Calculated properties

rev-vdW-DF2 run on TaNbSe6 (space group Pm) finished: density = 7.26 g/cm³, energy above competing phases = 32 meV/atom, states at Fermi level = 0.30 per eV per atom
DFT-r2SCAN run on Pd2Ba3S (space group Pmmn, #59) finished: bulk modulus = 35 GPa